First-principles data

When Fm-3m Al(100) on Fm-3m K2Pt(111) is calculated with r2SCAN+rVV10 (remark: this method failed a lab check: work of separation), the work of separation is 0.348 J/m².

When tetragonal MgF2(101) grown on hexagonal MoSe2(0001) is calculated with r2SCAN+rVV10, the work of separation is 0.279 J/m², the shortest distance across is 3.08 Å and the interface dipole is 0.0379 eV.

When amorphous Zn0.8Si0.2O1.2 on 4H-SiC is calculated with dielectric-dependent PBE0 (remark: a learned potential made the glass), the calculated insulator gap is 4.40 eV.

When the A15 Cr3Si(110)/mullite-type Bi2Al4O9(010) contact is calculated with r2SCAN+rVV10 with HSE06 band edges (remark: this method failed a lab check: a barrier's change between two metals on one substrate), the electron barrier is 1.57 eV and the hole barrier is 2.29 eV.

We ran r2SCAN+rVV10 on Im-3m Na(100) on Im-3m Nb(100) and found that its work of separation is 1.03 J/m², its shortest distance across is 3.25 Å and its contact potential is -0.950 eV.

We ran r2SCAN+rVV10 on bilayer InSiSe3 (remark: this method failed a lab check: work of separation) and found that its work of separation is 0.254 J/m².

We ran r2SCAN+rVV10 with HSE06 band edges on hexagonal MoTe2(0001) on a trigonal La2O3(0001) substrate and found that its valence offset (film less substrate) is 1.41 eV and its conduction offset (film less substrate) is -2.65 eV.

We ran r2SCAN on CrAu4 [I4/m] and found that its bulk modulus is 144 GPa.

We ran r2SCAN+rVV10 on Fm-3m Co(100) on Cmcm NbB(010), fit 4 and found that its work of separation is 4.43 J/m² and its shortest distance across is 2.40 Å.

We ran r2SCAN+rVV10 on α-Ti3AlC2(0001) grown on monoclinic Y2MoO6(010) and found that its shortest distance across is 2.00 Å and its interface dipole is -0.0229 eV.

When CdPd on an a-HfO2 substrate is calculated with r2SCAN (remark: a learned potential made the glass; this method failed a lab check: effective work function on HfO₂), the effective work function is 4.03 eV.

When 1T-PtTe2(0001) grown on monoclinic GeS2(001) is calculated with r2SCAN+rVV10 (remark: this method failed a lab check: work of separation), the work of separation is 0.238 J/m².